With DFT (LDA), we obtain for InBiSbAsSeTe$_5$ (Pm, no. 6) (remark: doubtful: it includes the strain energy of another functional's geometry) a formation energy referenced to the Pm phases of Bi$_2$SbAsSeTe$_5$ and In$_2$SbAsSeTe$_5$ of 0.186 meV atom⁻¹.

With DFT-PBEsol, we obtain for hexagonal KSn₂AsBr₂ (P6̄m2) a single-crystal elastic constant C44 of 18.96 GPa, a ν$_H$ of 0.317, a longitudinal wave speed c$_L$ in a polycrystal of 3.258 km s⁻¹, a polycrystalline shear wave velocity of 1.687 km s⁻¹ and a Θ$_D$ (elastic) of 180.7 K.

Calculations on the orthorhombic platinum silicide(010) surface (film thickness 5.4 Å) with PET-MAD-S 1.6 (machine-learned potential) yield a surface energy σ of 1.6 J m⁻².

With DFT-PBEsol, we obtain for an isolated sheet of C$_4$AsP$_3$Te$_2$ an average nearest-neighbour interatomic distance of 1.976 Å, a z$_{max}$ − z$_{min}$ of the atomic positions of 6.455 Å, a cell length a of 3.024 Å, a unit-cell edge length b of 5.226 Å, a mean separation ⟨d⟩ between arsenic and its 3 closest neighbors of 2.010 Å and a mean separation ⟨d⟩ between phosphorus and its 3 closest neighbors of 1.881 Å.

With DFT (LDA), we obtain for a (100) slab of TiAl (titanium aluminide) (P4/nmm, no. 129) (film thickness 7.0 Å) (remark: doubtful: it includes the strain energy of another functional's geometry) a surface energy σ of 1.8 J m⁻².

With DFT (LDA), we obtain for the (010) surface of monoclinic ZrO2 (P21/c) (10.4 Å film) an ionization potential (IP) of 3.8 eV.

Calculations on nitrogen on the oxygen site (3-fold site) in ferroelectric orthorhombic hafnium oxide (12.5% N-doped) with HSE06@PBE yield a calculated largest energy gap near the Fermi level of 2.588 eV, a calculated E$_{LUMO}$ − E$_{HOMO}$ of 2.197 eV, a total magnetic moment per cell of 1 Bohr magnetons and a maximum atom-resolved spin moment of 0.268 Bohr magnetons. Measurements on undoped HfO2 (phase not stated) find a band gap of 6.07 eV.

With r2SCAN+D3(BJ)-ATM, we obtain for the (100) surface of ZrHf3O8 (Cmmm) (6.8 Å film) an ionization potential (IP) of 7.7 eV.